Computed values

We ran DFT-HSE06 on the Mg$_\text{Si}$–Hf$_\text{Si}$ center in β-Si$_3$N$_4$ (P6$_3$/m, No. 176) (charge -1, spin 1/2, about Cs symmetry, nucleus: N with 1 Si at 1.69 Å, 1 Hf at 1.98 Å and 1 Mg at 2.01 Å, with the most spin) and found that its isotropic part of the nitrogen-14 hyperfine tensor is 18.3 MHz, its nitrogen-14 anisotropic hyperfine parameter (A∥ − a)/2 is 34.7 MHz, its ¹⁴N NQCC is 5.72 MHz, its EFG asymmetry (V$_{xx}$ − V$_{yy}$)/V$_{zz}$ is 0.35, its spin-up minus spin-down electron count in the atom's Voronoi cell is 0.740 electrons and its atomic s spin population ρ$_s$ (PAW sphere) is 0.016 electrons.
When the H$_\text{i}$–Si$_\text{Hf}$ center in HfSiO$_4$ (I4$_1$/amd, No. 141) (charge +2, spin 1/2, about C1 symmetry, nucleus: Hf with 8 O at 2.05 to 2.56 Å, 2.15 Å from the atom with the most spin) is calculated with r2SCAN on HSE06 geometries (remark: the isotropic part lacks core polarization), the ¹⁷⁷Hf Fermi contact hyperfine interaction is -15.0 MHz and the ¹⁷⁷Hf anisotropic hyperfine parameter b (A∥ = a + 2b) is 0.53 MHz.
When missing O atom near the interface of a HfSiO$_4$ film on Si(001) (at 0.7 Å from interface 2 into a-HfSiO$_4$ (bottom Si(001) face / a-HfSiO$_4$), site bonded to 2 Hf plus 1 Si) is calculated with DFT-HSE06 (remark: one site in one model; this method missed its lab check), the one third of the trace of the 29Si hyperfine tensor A, atom with the most spin, charge state +1 is -193.9 MHz.
We ran DFT-r2SCAN on W substituting for Ni at the Σ5 (210)[001] symmetric tilt grain boundary in NiAl with the CsCl structure (0.73 nm² per solute atom) (remark: not checked against measurements; the host has moments that may be an artifact) and found that its Rice-Wang change in work of separation per solute atom, solute left in its as-cleaved position (negative if embrittling) is 0.40 eV, its change in work of separation per unit area (solute left in its as-cleaved position) is 0.09 J/m2 and its solute segregation energy to the free surface of NiAl, substitutional bulk reference, no migration to another surface site after cleavage (negative favours segregation) is 0.04 eV.
When the aqueous cleavage of the Si-As bond of SiH2(OH)-AsH2 (a cluster model of arsenic-doped silicon) by HF with H3O⁺ (associative mechanism, 3 additional explicit waters, preformed etchant complex at 1 mol/L) is calculated with ωB97M-V/SMD//B3LYP-D4 (remark: this method missed its lab check), the ΔG(isolated reactants → Si–As cleavage TS4) at 25 °C is 30.0 kJ mol⁻¹ and the relative Gibbs energy of the post-reaction complex (25 °C, separated reactants as zero) is -65.7 kJ mol⁻¹.
We ran HSE06-D3//r2SCAN+rVV10 on MoF$_6$ on Ge(100)-(2×1) where every dimer carries one OH on one atom and one H on the other, the OH always on the same side of the row (adsorbed without dissociation, 0.78/nm²) (remark: not checked against measurements; the gap nearly closes, so it's sensitive to the cell and method) and found that its binding energy to the surface (negative if bound) is -0.75 eV.
We ran rev-vdW-DF2 on solid Os(C10H14)(acac)2 (C10H14 has SMILES CC1=CCC2C=CCC1C2) (molecular crystal, space group P21/c, 4 formula units per primitive cell, hypothetical packing copied from the Ru analogue) and found that its average osmium–oxygen bond length is 2.090 Å, its average osmium–carbon bond length is 2.177 Å, its shortest intermolecular H···H distance is 2.02 Å, its closest intermolecular C···H contact is 2.63 Å and its closest intermolecular O···H contact is 2.48 Å.
When MeSH adsorbed on Si(111), with one H on each top Si atom (adsorbed without dissociation, 0.87/nm²) is calculated with r2SCAN+rVV10, the shortest adsorbate-surface S(ads)···H(surf) contact (non-bonded) is 3.05 Å, the largest C-H bond length change upon adsorption is 0.002 Å, the largest S-C bond length change upon adsorption is -0.001 Å and the largest S-H bond length change upon adsorption is 0.000 Å.
We ran rev-vdW-DF2 on the band of the symmetric Al-O stretch of O bonded to three Al (mixed with the rock of CH3 bonded to Al; one mode per cell) at the reacting site after the step O-SiMe3* + AlMe3 → O-AlMe2* + SiMe4 (earlier: SiMe3(NMe2) binds at O-H and loses NMe2 as HNMe2) on hydroxylated (0001) surface of α-Al$_2$O$_3$ at a bridging OH coverage of 15.3 nm⁻² (cell area 1.4 nm²) (remark: such values missed their lab check in r2SCAN+rVV10; the product may have lower forms; less sure, as it couples to atoms that were held) and found that its wave number (harmonic) is 606 1/cm.
We ran HSE06 on r2SCAN+rVV10 geometries on lanthanum and molybdenum co-doped ZrO$_2$, antipolar orthorhombic phase (Pbca), at 12.5% and 6.25% of cation sites, respectively (relaxed lattice parameters and positions (zero stress), one Zr$_{26}$La$_4$Mo$_2$O$_{64}$ SQS, no configurational averaging) (remark: not checked against measurements) and found that its ΔE relative to the polar Pca2_1 phase is 13.9 meV per formula unit.
We ran rev-vdW-DF2 on an ordered monolayer of the amine C4H11N (R-NH2 → RNH2*, R = butyl) on pristine (111) facet of Ir (areal density 3.93 nm⁻², 1-molecule supercell) (remark: this kind of calculation missed its lab check) and found that its monolayer thickness (top atom of the uncoated surface to top atom of the molecules, excluding H) is 5.4 Å.
When diffusion of the interstitial F along the (114)[1-10] symmetric tilt grain boundary in C11b WSi2 is calculated with DFT-r2SCAN (remark: not checked against measurements; some host atoms leave their sites in the lowest form), the activation energy for migration along [1$\bar{1}$0] is 1.79 eV, the activation energy for migration along [22$\bar{1}$] is 1.80 eV, the minimum migration barrier over directions, relative to the bulk value is 1.47 eV and the migration barrier in the easiest direction minus the bulk's, plus the segregation energy is -2.01 eV.
We ran HSE06 ΔSCF on r2SCAN+rVV10 geometries on a Sb atom (in ClHSSb; bonded to Cl and S, and to O of the surface) of the adsorbed product of the step O-SbCl2* + H2S → O-SbCl(SH)* + HCl (earlier: SbCl3 binds at O-H and loses Cl as HCl) on hydroxylated α-cristobalite SiO$_2$(101) (single silanols, 4.9 OH/nm²) (coverage = 0.61/nm2) (remark: its lab check passed, but had no case like this; its calibration, in a metal, may not carry over; the product may have lower forms; less sure, as electrons probably drifted into a level that the hole pulls down) and found that its BE(Sb 3d5/2) relative to E$_{vac}$ of the surface prior to adsorption (single-line experimental calibration) is 536.54 eV.
We ran DFT (LDA) on zinc-blende-type AlN alloyed with In and Lu at cation fractions of 8.33% and 8.33%, respectively (relaxed lattice parameters and positions (zero stress), one Al$_{40}$In$_4$Lu$_4$N$_{48}$ SQS, no configurational averaging) (remark: not checked against measurements) and found that its relative energy with respect to the wurtzite phase is 46.8 meV per formula unit.
We ran RPBE on rescaled r2SCAN geometries on He at a vacancy trap on the Al sublattice of AlIr (Pm$\bar{3}$m, No. 221) (He neighbors: 8 Ir + 6 Al, incl. vacancy formation energy, μ(He) from He(g), μ(Al) from elemental Al) (remark: not checked against measurements; the real crystal is probably full of vacancies, unlike this ideal one) and found that its solution energy without ZPE correction is 3.01 eV and its heat of solution with the ZPE correction calculated in r2SCAN is 3.11 eV.
We ran r2SCAN on PBEsol geometries on random substitution of silicon by argon in TiSi$_2$ (Fddd, No. 70) (concentration 4% on the silicon sublattice, 2.9 per 100 sites overall) and found that its g(E$_F$), electronic density of states per atom at the Fermi level is 0.32 states/(eV atom).
We ran rev-vdW-DF2//r2SCAN+rVV10 on H$_2$ on an initially clean (10$\bar{1}$0) surface of GaN (coverage 1.01 per nm², reacted: split into H (on N) and H (on Ga), 1 H-H bond opened) (remark: not checked against measurements; other products may be lower) and found that its ΔE$_{ads}$, reactive, from the gas phase (exothermic < 0) is -1.31 eV.
When HCOOH(a) → HCO(a) + OH(a) on Mo(110) precovered with 7.1 × 10¹⁴ CO/cm² (surface cell area 1.12 nm²) is calculated with rev-vdW-DF2 (remark: this method missed its lab check on clean surfaces' barriers), the transition-state energy relative to the adsorbed reactant is 0.44 eV and the coverage-induced shift of the transition-state energy from its clean-surface value, both relative to the gas phase is 0.46 eV.
We ran DFT-HSE06 on a S$_\text{O}$ center in cassiterite (SnO$_2$) (charge +1, spin 1/2, about C2v symmetry, nucleus: S with 3 Sn at 2.36 to 2.40 Å, part of the defect and with the most spin) (remark: this charge is never the stable one) and found that its quadrupole coupling constant (QCC) eQV_zz/h for sulfur-33 is -32.4 MHz, its EFG asymmetry (V$_{xx}$ − V$_{yy}$)/V$_{zz}$ is 0.16, its spin-up minus spin-down electron count in the atom's Voronoi cell is 0.778 electrons, its atomic s spin population ρ$_s$ (PAW sphere) is 0.018 electrons, its p-projected spin magnetization within the atom's PAW sphere is 0.495 electrons and its N$_d$↑ − N$_d$↓ in the atom's PAW sphere is -0.001 electrons.
We ran PBEsol + defect scattering theory on the V$_\text{Al}$–C$_\text{i}$ center in AlPd (P2$_1$3, No. 198) (remark: not checked against measurements) and found that its Δρ$_0$/c in the dilute limit is 34.6 μΩ cm per at.%.
We ran DFT-r2SCAN on Mo$_2$C (010) (Pbcn, No. 60) (ζ-Fe2N-type structure, axes a < c < b, 18.2 Å slab, relaxed in the 1×1 cell, cut between atomic planes 1.54 Å apart, with Mo and C outermost on both sides, for the Mo atom 1.49 Å below the outermost atom) (remark: r2SCAN probably overstates the clean faces' magnetism) and found that its outward displacement from the ideal bulk position is 0.05 Å, its lateral displacement relative to the bulk-terminated position is 0.06 Å, its partial charge from Bader analysis is 0.78 e and its shortest Mo-C interatomic distance is 2.122 Å.
When atomic O adsorbed on Si-terminated HfSi(210) (axes b < c < a) is calculated with rev-vdW-DF2, the sum of net atomic Bader charges over the adsorbate is -1.46 e, the work function change upon adsorption at one adsorbate per 1.07 nm² is 0.05 eV and the upper end of the adsorbate's harmonic vibrational spectrum is 508 1/cm.
We ran CCSD(T)//ωB97X-D3(BJ) on the gas-phase protolysis WO2Cl2 + CH3CH2OH → WO2(CH3CH2O)Cl + HCl (remark: the same calculation in ωB97M-V missed its lab check on transition metals' reaction enthalpies) and found that its enthalpy of reaction at 298 K is -7.4 kJ mol⁻¹.
We ran rev-vdW-DF2 on Ag in place of one Si atom in the top plane of the Mo/Si-terminated tetragonal MoSi2(110) surface (remark: this method missed its lab check on pure metals; reference state: run without spin, though it may be magnetic) and found that its segregation energy ΔE$_{seg}$ referenced to a like site 4.5 Å beneath the surface (negative values favour this site) is -2.39 eV.